Q: What does r2SCAN give for magnesium ruthenium silicide (Mg₂Ru₂Si) (P4/mbm)?
A: The resistivity times mean free path along worst axis is 20.3 ×10⁻¹⁶ Ω m².

Q: What does r²SCAN+rVV10 give for potassium protactinium sulfide (K₅PaS₅) (C2/m)?
A: The electrons per atom (filled shells, K 3p) is 6.0, the band centre from the valence band top (filled shells, K 3p) is -12.83 eV, the electrons per atom (filled shells, Pa 6d) is 2.7, the electrons per atom (filled shells, Pa 5f) is 1.7, the band centre from the valence band top (filled shells, Pa 5f) is -0.69 eV and the electrons per atom (filled shells, S 3p) is 4.9.